* YPd₂AlGa₂ (P3̄m1): PBEsol K0 108 GPa
* V₃P (Pm3̄n): HSE06 K0 238 GPa
* HfTiIr₄Zn₂ (P4/mmm): PET-OMat-S (machine-learned potential) K0 211 GPa
* Mo₄VRu (P4/mmm): PBEsol K0 270 GPa
* LaY₃ (Pm3̄m): PBEsol K0 39 GPa
* Rb₄HgP₂ (R3̄m): PET-OMAD-S (machine-learned potential) K0 16 GPa
* Mg₃Zn₅S₅Te₃ (P3m1): PET-OMat-S (machine-learned potential) K0 50 GPa
* GaAl₃BAs₅ (R3m): GFN1-xTB (tight binding) K0 77 GPa
* Ca₄SeTe₃ (Cmmm): r2SCAN K0 42 GPa
* RbBaAs (F4̄3m): PET-OMAD-S (machine-learned potential) K0 16 GPa
* ZrPtPd₂ (P4/mmm): PBEsol K0 214 GPa
* BaCa2Bi2 (P-3m1): PBEsol K0 29 GPa